DFT results

crystal, case, method, remark, ²⁹Si a_iso [MHz], ²⁹Si dipolar hyperfine coupling T (A∥ = a_iso + 2T) [MHz]
diamond cubic silicon, "substitutional Mg atom, charge 0, spin 1, about C3v symmetry, nucleus: Si with 4 Si at 2.34 to 2.36 Å, 3.69 Å from the atom with the most spin, mean of 3 alike", PBEsol on HSE06 geometries, the isotropic part lacks core polarization, -5.47, -1.69